Calculated properties

- MoPt2-type VPt2 [Immm], (001) surface, 4.2 Å film: PBE mean distance to the closest neighbouring atom 2.735 Å, slab thickness between the outermost nuclei 2.794 Å, minimum nearest-neighbour distance 2.735 Å
- TiNbC2 [R-3m], (11-20) surface, 6.2 Å film: r2SCAN mean distance to the closest neighbouring atom 2.069 Å, slab thickness between the outermost nuclei 4.598 Å, minimum nearest-neighbour distance 2.035 Å